Calculated properties

| Compound | Case | Method | Remark | Result |
|---|---|---|---|---|
| H2 adsorbed on C2H5-precovered Ru(10-15) with 5.9 C2H5 per nm² | slab area 1.35 × 10⁻¹⁴ cm² per cell | rev-vdW-DF2 | the layer rearranges into a lower form than its reference; it may split as it lands; the search may have missed a lower arrangement of the layer | closest H(ads)–Ru(surf) contact 1.73 Å; internal H-H bond length of the adsorbate 0.92 Å |
| SiH3(NiPr2) on unpassivated RuAl(110) | non-dissociative adsorption, θ = 1.00 nm⁻² | r2SCAN+rVV10 | at best metastable, as a reacted form is lower in r2SCAN+rVV10 | shortest bond length between an H atom of the adsorbate and an Ru atom of the surface 2.03 Å; largest Δd(C-H) on adsorption 0.052 Å; largest Δd(Si-N) on adsorption 0.020 Å; largest Δd(C-N) on adsorption -0.017 Å |